DFT results

formula & symmetry & system & method & result \\
\hline
InGaO3 & R-3 & (0001) surface, 4.8 Å film & PBE & mean nearest-neighbour distance 2.015 Å; slab thickness d between the centres of the outermost atoms 3.094 Å; shortest interatomic distance d_min 2.015 Å \\
(010)-oriented ordered Sc₀.₂₅Al₀.₇₅N surface & Cm, #8 & d_slab = 4.8 Å & PBEsol & mean nearest-neighbour distance 1.854 Å; slab thickness d between the centres of the outermost atoms 3.485 Å; shortest interatomic distance d_min 1.800 Å \\
(11-20)-oriented ordered Mg₀.₂Hg₀.₈S surface & R3m, #160 & d_slab = 4.2 Å & PBE & mean nearest-neighbour distance 2.464 Å; slab thickness d between the centres of the outermost atoms 2.502 Å; shortest interatomic distance d_min 2.383 Å \\
ZnO (zinc oxide) & - & (10-10) face, d_slab = 5.6 Å & PBEsol & mean nearest-neighbour distance 1.875 Å; slab thickness d between the centres of the outermost atoms 3.844 Å; shortest interatomic distance d_min 1.852 Å \\
(10-10)-oriented 1T-iridium ditelluride surface & - & d_slab = 13.6 Å & PBE & mean nearest-neighbour distance 2.621 Å; slab thickness d between the centres of the outermost atoms 12.03 Å; shortest interatomic distance d_min 2.577 Å \\
Ga₂Te₃ (gallium(III) telluride) & Cc, #9 & (010) face, d_slab = 6.4 Å & PBE & mean nearest-neighbour distance 2.602 Å; slab thickness d between the centres of the outermost atoms 4.504 Å; shortest interatomic distance d_min 2.569 Å \\
(110)-oriented tetragonal rutile tin dioxide surface & - & d_slab = 6.7 Å & PBEsol & mean nearest-neighbour distance 2.015 Å; slab thickness d between the centres of the outermost atoms 6.395 Å; shortest interatomic distance d_min 1.984 Å \\
ordered W₀.₅Mo₀.₅VO₅ & P-4, #81 & 2D sheet, 2L & PBE+D3(BJ) & mean nearest-neighbour distance 1.721 Å; thickness between the outermost atoms 10.72 Å; average layer spacing d_avg 4.491 Å \\
(110)-oriented zinc-blende copper(I) chloride surface & - & d_slab = 5.6 Å & r²SCAN & mean nearest-neighbour distance 2.252 Å; slab thickness d between the centres of the outermost atoms 4.300 Å; shortest interatomic distance d_min 2.225 Å \\
GaP (gallium phosphide) & - & (110) face, d_slab = 9.6 Å & PBEsol & mean nearest-neighbour distance 2.338 Å; slab thickness d between the centres of the outermost atoms 8.104 Å; shortest interatomic distance d_min 2.319 Å \\
TaWO₄ (tantalum tungsten oxide) & - & (100) slab, ~10 Å thick ({110} of the parent tetragonal lattice), outermost O replaced by Se & PBEsol & mean nearest-neighbour distance 2.062 Å; thickness between the outermost atoms 11.57 Å; shortest interatomic distance between a substituted site and the remainder of the film 2.605 Å \\
(100)-oriented B₂Te₅ surface & I4/m, #87 & d_slab = 12.0 Å & PBE & mean nearest-neighbour distance 2.367 Å; slab thickness d between the centres of the outermost atoms 10.21 Å; shortest interatomic distance d_min 2.252 Å \\
Al₂CO (aluminum monoxycarbide) & P-6m2, #187 & (11-20) face, d_slab = 3.5 Å & PBEsol & mean nearest-neighbour distance 1.901 Å; slab thickness d between the centres of the outermost atoms 2.368 Å; shortest interatomic distance d_min 1.868 Å \\
ZrSSe & R3m, #160 & 2D sheet, 3L & PBE+D3(BJ) & mean nearest-neighbour distance 2.617 Å; thickness between the outermost atoms 15.61 Å; average layer spacing d_avg 6.175 Å \\
(001)-oriented theta-alumina surface & - & d_slab = 11.0 Å & PBE & mean nearest-neighbour distance 1.778 Å; slab thickness d between the centres of the outermost atoms 9.934 Å; shortest interatomic distance d_min 1.716 Å \\
InN (indium nitride) & - & (10-10) face, d_slab = 6.2 Å & PBE & mean nearest-neighbour distance 2.091 Å; slab thickness d between the centres of the outermost atoms 4.173 Å; shortest interatomic distance d_min 2.066 Å \\
CdZn2Se3 & P3m1 & (11-20) surface, 8.1 Å film & LDA & mean nearest-neighbour distance 2.400 Å; slab thickness d between the centres of the outermost atoms 6.875 Å; shortest interatomic distance d_min 2.349 Å \\
(010)-oriented ordered Ba₀.₅Sr₀.₅Mg surface & Cm, #8 & d_slab = 4.1 Å & PBE & mean nearest-neighbour distance 3.427 Å; slab thickness d between the centres of the outermost atoms 3.195 Å; shortest interatomic distance d_min 3.200 Å \\
zinc-blende CdSe & F-43m & (110) surface, 10.9 Å film & PBE & mean nearest-neighbour distance 2.635 Å; slab thickness d between the centres of the outermost atoms 9.101 Å; shortest interatomic distance d_min 2.606 Å \\
intermetallic TaWMo & - & (100) slab, approximately 8 Å thick, indexed in the ordered unit cell, with Ti on the outermost Mo sites & PBEsol & mean nearest-neighbour distance 2.614 Å; thickness between the outermost atoms 6.235 Å; shortest interatomic distance between a substituted site and the remainder of the film 2.609 Å \\
Ba₂ScTaS₆ (barium scandium tantalum sulfide) & R-3, #148 & (11-20) face, d_slab = 7.1 Å & PBE & mean nearest-neighbour distance 2.497 Å; slab thickness d between the centres of the outermost atoms 6.272 Å; shortest interatomic distance d_min 2.280 Å \\
intermetallic NaBi & - & (110) slab, parent-cubic {100} orientation, thickness of about 14 Å, with replacement of the outermost sodium by cadmium & PBEsol & mean nearest-neighbour distance 3.326 Å; thickness between the outermost atoms 12.05 Å; shortest interatomic distance between a substituted site and the remainder of the film 3.369 Å \\
CsRb₄Ca₂As₃ (cesium rubidium calcium arsenide) & I4/mmm, #139 & (100) face, d_slab = 10.9 Å & PBE & mean nearest-neighbour distance 3.323 Å; slab thickness d between the centres of the outermost atoms 11.94 Å; shortest interatomic distance d_min 2.866 Å \\
BiSb (bismuth antimonide) & P2₁/m, #11 & (010) face, d_slab = 11.2 Å & PBE & mean nearest-neighbour distance 2.910 Å; slab thickness d between the centres of the outermost atoms 8.960 Å; shortest interatomic distance d_min 2.851 Å \\
WTi₃C₄ (tungsten titanium carbide) & R-3m, #166 & (11-20) face, d_slab = 6.1 Å & PBEsol & mean nearest-neighbour distance 2.027 Å; slab thickness d between the centres of the outermost atoms 4.649 Å; shortest interatomic distance d_min 1.996 Å \\
(110)-oriented half-Heusler CoTaSb surface & - & d_slab = 10.5 Å & PBE & mean nearest-neighbour distance 2.506 Å; slab thickness d between the centres of the outermost atoms 8.921 Å; shortest interatomic distance d_min 2.393 Å \\
(101)-oriented intermetallic RuCuAl₄ surface & P4/mmm, #123 & d_slab = 10.0 Å & PBEsol & mean nearest-neighbour distance 2.458 Å; slab thickness d between the centres of the outermost atoms 7.913 Å; shortest interatomic distance d_min 2.408 Å \\
ZrGeO₄ (zirconium germanate) & - & (001) slab, thickness ≈ 10 Å, Se substituted for the outermost O & PBEsol & mean nearest-neighbour distance 1.940 Å; thickness between the outermost atoms 11.43 Å; shortest interatomic distance between a substituted site and the remainder of the film 2.323 Å \\
CoNiB (cobalt nickel boride) & Ima2, #46 & (010) face, d_slab = 7.5 Å & PBE & mean nearest-neighbour distance 1.999 Å; slab thickness d between the centres of the outermost atoms 6.507 Å; shortest interatomic distance d_min 1.891 Å \\
SnGe₂S₃Se₃ & P31m, #157 & 2D sheet, 3L & PBE+D3(BJ) & mean nearest-neighbour distance 2.508 Å; thickness between the outermost atoms 14.78 Å; average layer spacing d_avg 5.908 Å \\
(11-20)-oriented Ge₃C surface & P6₃mc, #186 & d_slab = 5.5 Å & PBE & mean nearest-neighbour distance 2.109 Å; slab thickness d between the centres of the outermost atoms 4.820 Å; shortest interatomic distance d_min 1.922 Å \\
(100)-oriented GaIn₂P₂As surface & Imm2, #44 & d_slab = 8.3 Å & PBE & mean nearest-neighbour distance 2.456 Å; slab thickness d between the centres of the outermost atoms 6.809 Å; shortest interatomic distance d_min 2.345 Å \\